Compound & Space group & Case & measured & Theory & Result \\
\hline
CuAu-type NaBi & - & - & a = 3.467, c = 4.82 Å (tetragonal), density 6.65 g/cm³ (X-ray) & DFT (PBEsol) & lattice constant a 3.400 Å; lattice constant c 4.810 Å; density 6.929 g/cm³; mean distance to the nearest neighbour 3.400 Å; shortest distance between two atoms 3.400 Å \\
In2TeS & Pmn21 & - & - & DFT (PBEsol) & lattice constant a 4.190 Å; lattice constant b 11.12 Å; lattice constant c 4.651 Å; density 5.966 g/cm³; mean distance to the nearest neighbour 2.673 Å; shortest distance between two atoms 2.512 Å \\
RhCoNiAl3 & Immm & - & - & DFT (PBEsol) & lattice constant a 4.104 Å; lattice constant b 5.801 Å; lattice constant c 12.32 Å; density 6.825 g/cm³; mean distance to the nearest neighbour 2.480 Å; mean distance from Ni to its 14 nearest neighbours 2.682 Å \\
BiIn3O6 & R3 & - & - & DFT (PBEsol) & lattice constant a 5.653 Å; lattice constant c 14.73 Å \\
ThGe2 & I41/amd & - & a = 4.141, c = 14.22 Å (α, x-ray diffraction); ThGe2 (phase not stated): density 8.64 g/cm³ (theoretical) & DFT (r2SCAN) & lattice constant a 4.039 Å; lattice constant c 16.86 Å; density 9.112 g/cm³; mean distance to the nearest neighbour 2.733 Å; shortest distance between two atoms 2.519 Å \\
ordered Mg$_{0.25}$Zn$_{0.75}$O & R$\bar{3}$m & - & - & DFT (PBE) & lattice constant a 3.051 Å; lattice constant c 29.82 Å \\
TiSiC$_{2}$ & P3m1 & substitutional arsenic on the carbon site (next to 1 Si and 3 Ti), at a (0001) biaxial strain of -1.5% (ordered structure's axes), site fraction 1/16 & - & DFT (PBEsol) & lattice constant a 3.131 Å; lattice constant c 10.93 Å; mean distance from the doped site to its 4 nearest neighbours 2.315 Å; change in volume per atom 2.431 % \\
ordered Si$_{0.25}$Ge$_{0.75}$C & P$\bar{4}$3m & substitutional bismuth on the silicon site, 1 of 4 replaced & - & DFT (r2SCAN) & lattice constant a 4.584 Å; mean distance from the doped site to its 4 nearest neighbours 2.266 Å; change in volume per atom 4.622 % \\
Hf$_{3}$Zr$_{2}$C$_{2}$N$_{3}$ & R3m & substitutional tantalum on the zirconium site (next to 6 N), x_Ta = 16.7% & - & DFT (PBE) & lattice constant a 3.253 Å; lattice constant c 39.71 Å; mean distance from the doped site to its 6 nearest neighbours 2.279 Å; change in volume per atom -0.883 % \\
Sn$_{3}$ZnO$_{4}$ & I4mm & - & - & PBE+D3(BJ) & lattice constant a 5.442 Å; lattice constant c 9.213 Å; density 5.910 g/cm³; mean distance to the nearest neighbour 2.102 Å; mean spacing of the layers 4.606 Å \\
ZrTi$_{2}$N$_{3}$ & P$\bar{3}$m1 & - & - & DFT (PBEsol) & lattice constant a 3.060 Å; lattice constant c 7.492 Å; density 6.259 g/cm³; mean distance to the nearest neighbour 2.145 Å; shortest distance between two atoms 2.125 Å \\
ordered SnS$_{1.75}$Se$_{0.25}$ & P3m1 & - & - & PBE+D3(BJ) & lattice constant a 3.685 Å; lattice constant c 23.26 Å; density 4.725 g/cm³; mean distance to the nearest neighbour 2.594 Å; mean distance from Sn to its 6 nearest neighbours 2.598 Å \\